O diffusion along the Σ17 (530)[001] symmetric tilt grain boundary in bcc Mo by r²SCAN (remark: this method missed its lab check) => migration barrier of the interstitial O (along [001]) 1.13 eV, migration barrier of the interstitial O (along [3-50]) 1.27 eV